Calculated properties

scalar-relativistic r²SCAN gives an isolated pair of neutral Co and Rh atoms (lowest electronic state found, head-on collision, by centre-of-mass energy) (remark: not checked against measurements; r2SCAN's free Co atom has a configuration that isn't the lowest in CCSD(T)) an internuclear separation at closest approach for E = 1 eV of 1.653 angstrom, an internuclear separation at closest approach for E = 3 eV of 1.583 angstrom, an internuclear separation at closest approach for E = 10 eV of 1.434 angstrom, an internuclear separation at closest approach for E = 30 eV of 1.248 angstrom, an internuclear separation at closest approach for E = 100 eV of 1.017 angstrom and an internuclear separation at closest approach for E = 300 eV of 0.806 angstrom.
DFT-r2SCAN predicts that C on O's site next to interstitial Li in α-quartz SiO2 (space group P3221) (charge -1, C1 symmetry) has a ⟨d(C–Si)⟩ over 3 Si neighbors of the defect C of 1.761 angstrom and a net integrated spin magnetization of 0 Bohr magnetons.